Simulation summary

[GGA-PBEsol] Si-I, (001) face, 6.8 Å slab, dangling bonds saturated with H: centre-to-centre vertical distance between the film's highest and lowest atoms other than hydrogen = 5.383 angstrom, minimum interatomic distance excluding H atoms = 2.341 angstrom